ωB97X gives Ge substituting for I in KIO2F2 [Pca21] (1 in 4) a calculated energy of the lowest unoccupied state relative to the highest occupied state of 6.681 eV, a net magnetic moment of the simulation cell (spin only) of 1 μB and a maximum local spin moment of 0.335 μB.

DFT (PBEsol) predicts that a Br_O center in 3R-CuInO2 (substituted fraction x = 1/14) has a calculated energy of the lowest unoccupied state relative to the highest occupied state of 0.000 eV.

DFT (PBEsol) predicts that Ga4Al6P5Sb5 [Cm] has a calculated energy of the lowest unoccupied state relative to the highest occupied state of 0.000 eV.

HSE06 hybrid DFT predicts that a Si_As center (site 1 of 2) in Zn2Sn2NAs3 [C2] (substituted fraction x = 1/12) has a calculated energy of the lowest unoccupied state relative to the highest occupied state of 0.076 eV, a net magnetic moment of the simulation cell (spin only) of 1 μB and a maximum local spin moment of 0.263 μB.

PBE0-1/3 predicts that an As_Se center (next to 6 Sn) in SrSn2Se3 [P-3m1] (substituted fraction x = 1/12) has a calculated energy of the lowest unoccupied state relative to the highest occupied state of 0.000 eV.

r2SCAN meta-GGA predicts that Sn substituting for Ga (8-fold site) in Ti4VGa3 [I4/mmm] (1 in 12) has a calculated energy of the lowest unoccupied state relative to the highest occupied state of 0.000 eV.

PBEsol0 predicts that a P_S center in YAgSSe [R-3m] (substituted fraction x = 1/8) has a calculated energy of the lowest unoccupied state relative to the highest occupied state of 1.371 eV, a net magnetic moment of the simulation cell (spin only) of 0.999 μB and a maximum local spin moment of 0.254 μB.

HISS+SOC predicts that a S_Sn (q = 0) center (site 5 of 8) in Sn8Ge2S9Se [P1] (calculated in a cell of 40 atoms) (remark: doubtful: the k-points may have missed a band edge, or a crossing of bands) has a calculated energy of the lowest unoccupied state relative to the highest occupied state of 0.063 eV.

DFT-LDA predicts that a S_Se (q = 0) center in Ag2HgGeS2Se2 [C2] (calculated in a cell of 32 atoms) has a calculated energy of the lowest unoccupied state relative to the highest occupied state of 0.000 eV.

evGW@r2SCAN predicts that a Ni_Mg center in alpha-Mg2C3 (doped with 12.5% nickel) has a calculated energy of the lowest unoccupied state relative to the highest occupied state of 2.110 eV.

DSH predicts that a Va_O (q = 0) center (site 5 of 5) in TaVO5 [Pmc2_1] (calculated in a cell of 28 atoms) has a calculated energy of the lowest unoccupied state relative to the highest occupied state of 3.539 eV, a net magnetic moment of the simulation cell (spin only) of 2 μB and a maximum local spin moment of 0.832 μB.

BLYP predicts that an In_Zn center in Sr2ZnNSb [P2_1/m] (substituted fraction x = 1/8) has a calculated energy of the lowest unoccupied state relative to the highest occupied state of 0.000 eV.

HSE06 hybrid DFT gives a Co_Ti center in TiO2-II (doped with 12.5% cobalt) a calculated energy of the lowest unoccupied state relative to the highest occupied state of 1.760 eV, a net magnetic moment of the simulation cell (spin only) of 1 μB and a maximum local spin moment of 1.015 μB.

DFT-LDA gives a Si_As center (site 3 of 5) in In4Ga4P3As5 [Pm] (substituted fraction x = 1/10) a calculated energy of the lowest unoccupied state relative to the highest occupied state of 0.000 eV.

HSE06 hybrid DFT predicts that TiPdSi [Pnma] has a calculated energy of the lowest unoccupied state relative to the highest occupied state of 0.000 eV.

r2SCAN+D3(BJ) gives a C_N center (site 2 of 2) in Ga3N2P [P31m] (substituted fraction x = 1/12) a calculated energy of the lowest unoccupied state relative to the highest occupied state of 0.000 eV.

DFT-LDA gives Al3B3As4Sb2 [P3m1] a calculated energy of the lowest unoccupied state relative to the highest occupied state of 0.000 eV.

CAM-B3LYP predicts that an Ag_Cu center in stannite Cu2CdSnS4 [I-42m] (substituted fraction x = 1/8) has a calculated energy of the lowest unoccupied state relative to the highest occupied state of 3.672 eV.

sX-LDA predicts that a v_O (q = 0) center (next to 2 Hf and 1 Sn) in SrSnHf2O6 [R3] (calculated in a cell of 30 atoms) has a calculated energy of the lowest unoccupied state relative to the highest occupied state of 1.316 eV.

HSE06 hybrid DFT predicts that a v_Ba (q = 0) center in Ba2CuWO6 [I4/mmm] (calculated in a cell of 30 atoms) has a calculated energy of the lowest unoccupied state relative to the highest occupied state of 0.000 eV, a net magnetic moment of the simulation cell (spin only) of 1.003 μB and a maximum local spin moment of 0.705 μB.

GAM gives Sn substituting for Sb (next to 3 Al and 1 Ga) in Ga3Al5As6Sb2 [Cm] (1 in 6) (remark: doubtful: the moment doesn't fit the electron count, so bands are partly filled on this k-mesh) a calculated energy of the lowest unoccupied state relative to the highest occupied state of 0.000 eV.

HSE06 hybrid DFT gives Re substituting for Ge in cristobalite-like GeSe2 [I-42d] (1 in 10) a calculated energy of the lowest unoccupied state relative to the highest occupied state of 1.214 eV, a net magnetic moment of the simulation cell (spin only) of 1 μB and a maximum local spin moment of 0.672 μB.

HSE06 hybrid DFT predicts that a Sr_Ba center (site 2 of 2) in Ba4NiSbO8 [P2/m] (substituted fraction x = 1/8) has a calculated energy of the lowest unoccupied state relative to the highest occupied state of 1.613 eV, a net magnetic moment of the simulation cell (spin only) of 2 μB and a maximum local spin moment of 1.119 μB.

vdW-DF2 gives As substituting for Ge (site 4 of 6) in Ge3Si [P21/m] (1 in 24) a calculated energy of the lowest unoccupied state relative to the highest occupied state of 0.000 eV.

DFT (PBEsol) predicts that a neutral S vacancy (site 2 of 4) in CsVP2S7 [C2] (33-atom cell) has a calculated energy of the lowest unoccupied state relative to the highest occupied state of 0.101 eV.

WC predicts that an As_Mg center (4-fold site) in Mg3Nb6O11 [P-3m1] (substituted fraction x = 1/6) has a calculated energy of the lowest unoccupied state relative to the highest occupied state of 0.000 eV.

r2SCANh predicts that a Br_O center (4-fold site) in YVO3 [Pnma] (substituted fraction x = 1/24) has a calculated energy of the lowest unoccupied state relative to the highest occupied state of 0.518 eV, a net magnetic moment of the simulation cell (spin only) of 17 μB and a maximum local spin moment of 1.847 μB.

PBEsol+D3(BJ) gives a Sn_In center (site 4 of 6) in In6GaPAs6 [Imm2] (substituted fraction x = 1/12) a calculated energy of the lowest unoccupied state relative to the highest occupied state of 0.000 eV.

SOGGA gives a Sb_Cd center (site 1 of 3) in Cd3HgSe3Te [P3m1] (doped with 16.7% antimony) a calculated energy of the lowest unoccupied state relative to the highest occupied state of 0.000 eV.

r2SCAN+D3(BJ) predicts that titanium-site vanadium (site 3 of 3) in ZrTi3C2Se2 [P3m1] (doped with 16.7% vanadium) has a calculated energy of the lowest unoccupied state relative to the highest occupied state of 0.000 eV.

r2SCAN meta-GGA gives Cd substituting for Cu in stannite Cu2HgSnSe4 [I-42m] (1 in 8) a calculated energy of the lowest unoccupied state relative to the highest occupied state of 0.000 eV.

DFT (PBEsol) gives a neutral Hg vacancy (next to 1 Se and 3 Te) in Hg2ZnSeTe2 [P3m1] (24-atom cell) a calculated energy of the lowest unoccupied state relative to the highest occupied state of 0.000 eV.